Calculated properties

When S incorporated interstitially just under the mixed Al–Ni termination of NiAl(110) (1.4 S/nm², most stable site at a depth of 2.15–4.3 Å) is calculated with RPBE on rescaled rev-vdW-DF2 geometries (remark: the same calculation in rev-vdW-DF2 missed its lab check on pure metals; a whole plane shifted sideways, so it may depend on the slab's size; metastable, as a structure with a displaced host atom lies lower), the absorption energy (μ_S = E(H₂S) − E(H₂), gas-phase references, exothermic negative) is 3.46 eV and the energy referenced to sulfur adsorbed on the surface is 4.71 eV.
We ran rev-vdW-DF2 on Zr₅Al₄ (No. 193) (remark: not checked against measurements) and found that its free energy of formation at 200 °C from harmonic phonons is -0.408 eV/atom, its free energy of formation at 300 °C from harmonic phonons is -0.404 eV/atom and its free energy of formation at 400 °C from harmonic phonons is -0.400 eV/atom.